## CTi2 in Fd-3m
r2SCAN results
volume: 13 Å³ per atom

## CdIn2GeAs4 in I-42m
PET-OMat-S+D3(BJ) (machine-learned potential) results
volume: 27 Å³ per atom

## CoIr4Ni in P4/mmm
MACE-MPA-0 (machine-learned potential) results
volume: 13 Å³ per atom

## ordered Mg0.5Zn1.5Cu in P6/mmm
rev-vdW-DF2 results
volume: 15 Å³ per atom

## AlF6LiRb2 in Fm-3m
LDA results
volume: 12 Å³ per atom

## CrTa4 in R-3m
r2SCAN results
volume: 17 Å³ per atom

## MgOZr3 in Pm-3m
BEEF-vdW results
volume: 19 Å³ per atom

## C2Si3 in Cm, +1.6% biaxial strain in the (001) plane
GFN1-xTB (tight binding) results
volume: 13 Å³ per atom

## GaPdRhZn in P4mm
LDA results
volume: 13 Å³ per atom

## F2HNa3 in Immm
r2SCAN+D3(BJ)-ATM results
volume: 12 Å³ per atom

## Sn7GeAs8Se8 in P2, at 3 GPa
rVV10 results
volume: 27 Å³ per atom

## MgNi2Zr in P4/mmm
TPSS results
volume: 16 Å³ per atom